{"formula": "PrSiP3", "sg": "Pna21", "xc": "r²SCAN", "Pr 5d orbital occupancy per atom": 2.0, "band center ε_5d − E_VBM of occupied Pr states [eV]": -2.70, "Si 3p orbital occupancy per atom": 2.4, "P 3p orbital occupancy per atom": 3.7, "band center ε_3p − E_VBM of occupied P states [eV]": -3.00}
{"formula": "Sr2Cu5Au12", "sg": "R-3m", "xc": "r²SCAN", "Cu 3d orbital occupancy per atom": 9.8, "Cu 3d-band center vs. EF (occupied states) [eV]": -2.54, "Au 5d orbital occupancy per atom": 9.8, "Au 5d-band center vs. EF (occupied states) [eV]": -4.64}